First-principles data

| crystal | symmetry | theory | remark | magnetization M [Bohr magnetons per atom] |
|---|---|---|---|---|
| SrCaAg2I6 | R-3, no. 148 | r2SCAN+rVV10 | - | 0.00 |
| TaNi3 | P2_1/m, no. 11 | DFT (r2SCAN) | - | 0.00 |
| AlSn4Ta3O13 | P1, no. 1 | DFT (r2SCAN) | - | 0.00 |
| PdPtBe | P4/mmm, no. 123 | DFT (r2SCAN) | - | 0.00 |
| nickeline (NiAs) | P63/mmc | DFT (r2SCAN) | - | 0.00 |
| 2H-WS2 | P63/mmc | optB86b-vdW | - | 0.00 |
| Ni3In2S2 | R-3m, no. 166 | r2SCAN+rVV10 | - | 0.00 |
| CsAsF4 | P2_1, no. 4 | DFT (r2SCAN) | - | 0.00 |
| LiLaHoAl | F-43m, no. 216 | DFT (r2SCAN) | 4f moments left out | 0.00 |
| PtGa2 | Cmce, no. 64 | r2SCAN+rVV10 | - | 0.00 |
| RbTaAs2 | I-42d, no. 122 | DFT (r2SCAN) | - | 0.00 |
| K2LuScS4 | P2/c, no. 13 | hybrid DFT (HSE06) | - | 0.00 |
| defect chalcopyrite CdIn2Te4 | I-4 | rev-vdW-DF2 | - | 0.00 |
| La2NBr3 | C2/c | DFT (r2SCAN) | - | 0.00 |
| LaCH | C2/m, no. 12 | DFT (r2SCAN) | - | 0.00 |
| RbCl | Pm-3m | r2SCAN+rVV10 | - | 0.00 |
| Lu2AgCuTe4 | P-4 | r2SCAN+rVV10 | - | 0.00 |
| Li2PdGa2 | I4_1/amd, no. 141 | DFT-PBE | - | 0.00 |
| V3H | C2/m, no. 12 | DFT (r2SCAN) | - | 0.00 |
| Na3VOS3 | R3m, no. 160 | r2SCAN+rVV10 | - | 0.00 |
| Rh2InAl | Fm-3m, no. 225 | DFT (r2SCAN) | - | 0.00 |
| La7Al | P-6m2, no. 187 | DFT (r2SCAN) | - | 0.00 |
| LiAuF4 | P2_1/c, no. 14 | r2SCAN+rVV10 | - | 0.00 |
| SbNS2Cl6 | Immm | r2SCAN+rVV10 | - | 0.00 |